First-principles data

MgZnAlO2(BO3) (P2/m), (010) slab / r2SCAN meta-GGA (remark: may be polar) / E_surf: 1.80 J m⁻²
ordered In0.25Ga0.25Al0.5Sb (I-42m), (103) slab / r²SCAN+rVV10 / E_surf: 0.78 J m⁻²
Ca2HfO4 (Pmc2_1), (100) slab / r2SCAN meta-GGA / E_surf: 1.00 J m⁻²
Ba5Sn3O (I4/mcm), (001) slab / r²SCAN+rVV10 / E_surf: 0.64 J m⁻²
SrPd2As2 (I4/mmm), (105) slab / r2SCAN meta-GGA / E_surf: 0.72 J m⁻²
MgNi2Sb (Fm-3m), (110) surface, no spin / r2SCAN meta-GGA / E_surf: 0.85 J m⁻²
Mg2VO3 (Immm), (130) slab / r2SCAN meta-GGA / E_surf: 1.22 J m⁻²
HgZr4N3 (R3m), (0001) surface / r2SCAN meta-GGA / E_surf: 1.70 J m⁻²
cubic rubidium tantalate, (211) slab / r2SCAN meta-GGA (remark: may be polar) / E_surf: 2.06 J m⁻²
Cu2SiSe3 (P1), (1-10) slab / r2SCAN meta-GGA (remark: may be polar) / E_surf: 0.39 J m⁻²
BaTbCuTeS2 (Pnma), (011) slab / r2SCAN meta-GGA / E_surf: 0.56 J m⁻²
Mg9In14GeS32 (P1), (1-10) slab / r2SCAN meta-GGA / E_surf: 0.50 J m⁻²
Li3LaN2 (P-3m1), (0001) surface / r2SCAN meta-GGA (remark: may be polar) / E_surf: 1.36 J m⁻²
Zr3Pb2C2 (P-3m1), (0001) slab / r2SCAN meta-GGA / E_surf: 0.28 J m⁻²
Tl6Cd2Br3Cl7 (Cm), (22-1) surface / r²SCAN+rVV10 / E_surf: 0.27 J m⁻²
Cs2AgH2I2F3 (C2), (041) slab / r²SCAN+rVV10 / E_surf: 0.22 J m⁻²